DFT results

DFT-PBEsol run on tetragonal KLaTe4 (P4/nbm) finished: Voigt–Reuss–Hill shear modulus = 15.37 GPa, Young's modulus (Voigt–Reuss–Hill average) = 38.61 GPa, elastic constant C11 = 54.06 GPa, elastic constant C12 = 30.84 GPa, elastic constant C13 = 12.89 GPa
PET-OMat-S (machine-learned potential) run on Hf3Ru4Al (R-3m) finished: Voigt–Reuss–Hill shear modulus = 93.40 GPa, Young's modulus (Voigt–Reuss–Hill average) = 241.8 GPa, elastic constant C11 = 317.1 GPa, elastic constant C12 = 129.0 GPa, elastic constant C13 = 141.0 GPa, elastic constant C33 = 305.4 GPa
PET-OMAD-S (machine-learned potential) run on Zr2NbSb (Ama2) finished: Voigt–Reuss–Hill shear modulus = 49.19 GPa, Young's modulus (Voigt–Reuss–Hill average) = 129.4 GPa, Hill-averaged Poisson ratio = 0.316, v_L (polycrystal) = 4.717 km s⁻¹, polycrystalline transverse sound velocity = 2.447 km s⁻¹, Debye temperature from elastic constants = 300.1 K
PET-OMat-S (machine-learned potential) run on trigonal V3FeAl2C2 (P3m1) finished: Voigt–Reuss–Hill shear modulus = 113.6 GPa, Young's modulus (Voigt–Reuss–Hill average) = 277.1 GPa, elastic constant C11 = 310.3 GPa, elastic constant C12 = 84.34 GPa, elastic constant C13 = 98.63 GPa, elastic constant C33 = 300.3 GPa